DFT results

r2SCAN+rVV10 run on a-GeS2, reaction S-S + H2O → S-OH + H-S of one molecule with one S-S bond, at one 2.06 Å bond picked for a low transition state, with the attacked S bonded to 1 S and 1 Ge, and the leaving S to 1 S and 1 Ge at an angle of 100° to the bond, in the product (remark: a learned potential made the glass) finished: Bader atomic charge Q of the attacked sulfur centre = 0.24 e, net Bader charge on the departing S = -0.33 e, AIM charge on the oxygen atom from the reactant molecule = -1.16 e, q_Bader(transferred H) = 0.02 e
PBEsol on HSE06 geometries run on 3C-silicon carbide (No. 216), point defect Co_Si, 3C polytype, charge -2, spin 3/2, about Td symmetry, nucleus: Si with 4 C at 1.82 to 1.90 Å, 3.07 Å from the atom with the most spin, mean of 12 alike (remark: the isotropic part lacks core polarization) finished: A_iso(²⁹Si) = -0.83 MHz, axial component b of the ²⁹Si hyperfine tensor (A∥ = a + 2b) = -0.07 MHz
optB88-vdW//rev-vdW-DF2 run on surface reaction Mo(NH3)(CO)4(ads) → Mo(NH2)(CO)4(ads) + H(ads) on the Mo/N-terminated (001) plane of β-Mo2N (remark: this method puts whole depositions too far uphill; a ligand is bound by another atom than usual) finished: surface reaction energy ΔE, each adsorbate in its own cell = -0.56 eV
HSE06 run on beta-gallium(III) oxide (No. 12), Mg_Ga–Be_Ga, charge -1, spin 1/2, on the Ga site with 4 O at a mean 1.84 Å and the Ga site with 6 O at a mean 2.00 Å, about C1 symmetry, nucleus: O with 1 Be at 1.66 Å and 2 Ga at 1.93 Å, 2.63 Å from the atom with the most spin finished: local p-channel spin population (PAW-sphere projection) = 0.040 electrons